First-principles data

Cd(OH)2 (space group Cm) / DFT (r2SCAN) / electric field gradient V_zz at Cd -2.72 ×10²¹ V/m² / electric field gradient asymmetry η at the cadmium nucleus 0.23